Ba2Mg9In3 in C2/c / DFT (r2SCAN) / avg. Bader vol. (Ba): 30.7 Å3 / avg. Bader vol. (Mg): 14.4 Å3 / avg. Bader vol. (In): 57.0 Å3
AgCrTe2 in R3m / GW (G₀W₀@HSE06) / calculated band gap Eg: 0.76 eV
NaAuSn in Pnma / DFT (r2SCAN) / C11: 63.8 GPa / C12: 25.7 GPa / C13: 40.4 GPa / C22: 82.2 GPa / C23: 55.1 GPa / C33: 92.0 GPa
CsHgIrF6 in P312 / DFT (r2SCAN) / cell volume per atom: 21.1 Å³/atom